- CoP [Pnma, orthorhombic]: GGA-PBEsol ΔE_f -0.7 eV/atom; vs observed: formation enthalpy -35 kcal/mol, or -0.759 eV/atom (298 K)
- Lu₃Sc₂N₅ [R3̄m, rhombohedral]: rev-vdW-DF2 ΔE_f -2.1 eV/atom